- ThSc3As4 (space group #221), neutral v_As (next to 4 Sc and 2 Th), calculated in a cell of 32 atoms: r²SCAN average outward relaxation of the first-neighbor shell around the defect 0.053 Å, maximum host-atom displacement Δr_max 0.129 Å